Simulation summary

| crystal | symmetry | case | method | work function φ [eV] |
|---|---|---|---|---|
| rhombohedral Zr2Te3 | #148 | (11-20) face | r²SCAN+rVV10 | 4.70 |